Simulation summary

formula & symmetry & system & theory & remark & result \\
\hline
(100) Ba2Mn2OSe2F2 surface & I4/mmm & slab thickness = 6.4 Å & AM05 & - & largest spin moment on one atom 4.298 μB \\
SrPbTiSnO6 & R3m & - & HSE & doubtful: it includes the strain energy of another functional's geometry & energy of mixing from Pb2TiSnO6 and Sr2TiSnO6 in the R3m structure 4.480 meV/atom \\
Fe2P-type Pt2Ge & P-62m & (10-10) surface, 17.6 Å film & SCAN & - & density of states within about 0.2 eV of the Fermi level 0.245 states/eV per atom \\
HfSSe & P2_1/m & - & PBE+D3(BJ) & - & energy of formation -1.51 eV/atom \\
MoSeTe & R3m & ultrathin sheet, 3-layer slab & r²SCAN & doubtful & ionization energy 3.49 eV \\
MoAl12 intermetallic & Im-3 & (001) face, slab thickness = 7.6 Å & LDA & - & density of states within about 0.2 eV of the Fermi level 0.391 states/eV per atom \\
hafnium zirconium ruthenium antimonide (HfZrRu2Sb2) & R3m & - & GGA-PBEsol & - & energy of formation -0.54 eV/atom \\
OsO2 & P42/mnm & (100) surface, 8.9 Å film & GGA-PBEsol & - & surface energy 1.99 J/m2 \\